Calculated properties

crystal, symmetry, case, theory, defect formation energy [eV]
ordered Hg0.25Cd0.75Se, No. 215, "neutral Cd vacancy (V_{Cd}), at the Cd-rich extreme", r2SCAN+rVV10, 3.20